DFT results

HSE06 run on cubic diamond (C), complex formed by a substitutional aluminum dopant and a native carbon interstitial (Al_C–C_i), charge 0, spin 1/2, about C1 symmetry, nucleus: C with 4 C at 1.33 to 1.48 Å, part of the defect, 1.33 Å from the atom with the most spin finished: ¹³C hyperfine tensor eigenvalue with the smallest absolute value = -18.5 MHz, middle principal component of the carbon-13 HFC tensor (ordered by magnitude) = -22.7 MHz, ¹³C hyperfine tensor eigenvalue with the largest absolute value = -29.8 MHz, core contribution to A_iso(¹³C) = 1.48 MHz
HSE06 run on 4H-SiC, cadmium-for-silicon substitution (Cd_Si), 4H polytype, charge +1, spin 3/2, on the hexagonal site of Si, about C3v symmetry, nucleus: C with 3 Si at 1.86 Å and 1 Cd at 2.18 Å, with the most spin, mean of 4 alike finished: ¹³C hyperfine tensor eigenvalue with the smallest absolute value = -1.92 MHz, middle principal component of the carbon-13 HFC tensor (ordered by magnitude) = -2.18 MHz, ¹³C hyperfine tensor eigenvalue with the largest absolute value = 38.3 MHz, core contribution to A_iso(¹³C) = -17.2 MHz